Simulation summary

r²SCAN gives the point defect Mn(Ni) (5-fold site) in La₂Ni₃ZnSi₄ (C222, No. 21) (substitution level 1/9) a lattice constant a of 5.836 Å, a lattice constant b of 5.859 Å, a lattice constant c of 9.819 Å, a mean distance from the doped site to its 5 nearest neighbours of 2.511 Å and a change in volume per atom of 1.508 %.
PET-OMat-S (machine-learned potential) gives the point defect Nb(Zr) in CaY₂ZrP₄ (P2/m, No. 10) (substitution level 1/4) a substitution energy of 1.75 eV.
GGA-PBEsol predicts that Pt₄CoZn₃ (Fmmm, No. 69) (remark: doubtful: it relaxed to a cell whose proportions differ from the given one's by over 8%) has a volume of 13.7 Å³ per atom.
WC predicts that a LiBaP(11-20) slab (P-6m2, No. 187) (film thickness 8.7 Å) has a surface energy of 0.83 J/m².
r²SCAN gives the point defect Br(O) in NiAs-type barium monoxide (P6₃/mmc, No. 194) (6.25% Br substitution) a lattice constant a of 3.836 Å, a lattice constant c of 6.747 Å, a mean distance from the doped site to its 6 nearest neighbours of 3.079 Å and a change in volume per atom of 4.845 %.
GGA-PBEsol gives the (11-20) surface of BaRu2O6 (P-31m) (10.6 Å film) a work function of 4.99 eV.
r2SCAN+D3(BJ)-ATM predicts that Zn₂SnSiN₄ (Pmn2₁, No. 31) has a formation energy of -0.55 eV per atom.
r²SCAN predicts that a Cd₂ZnS₂Te(11-20) slab (P3m1, No. 156) (film thickness 8.3 Å) has a calculated smallest direct gap of 1.750 eV.
GGA-PBEsol gives a RhNi₄Cu₄(001) slab (I4/mmm, No. 139) (film thickness 3.5 Å) a mean distance to the nearest neighbour of 2.405 Å, a distance between the film's outermost nuclei of 1.858 Å and a shortest distance between two atoms of 2.373 Å.
HSE gives SrCuInSeS₂ (Cmc2₁, No. 36) a calculated band gap of 1.47 eV.
PET-OMat-S (machine-learned potential) predicts that the point defect Sn(Ga) in GaAl₃P₂As₂ (Cmm2, No. 35) (substitution level 1/4) has a substitution energy of 0.95 eV.
DFT-LDA gives Nb₃VS₁₀ (Pm, No. 6) (remark: doubtful: it includes the strain energy of another functional's geometry) a formation energy of -0.68 eV per atom.
MS1 gives a sheet of HfTa2SnSe8 (P2/m) (2 layers) a density of states within about 0.2 eV of the Fermi level of 0.211 states/eV per atom.
HSE predicts that the point defect Al(Sn) in MgAg₂Sn (P4/mmm, No. 123) (substitution level 1/8) has a density of states within about 0.4 eV of the Fermi level of 0.254 states/eV per atom.
GGA-PBEsol predicts that a HfTe(11-20) slab (P-6m2, No. 187) (film thickness 7.4 Å) has an electron affinity of 3.68 eV.
PBEsol+DMFT gives the point defect As(N) (site 4 of 4) in Nb₄W₃C₃N₄ (P3m1, No. 156) (25% As substitution) a largest lasting moment of a d shell in the paramagnet of 0.103 μB and a largest instantaneous moment of a d shell of 1.670 μB.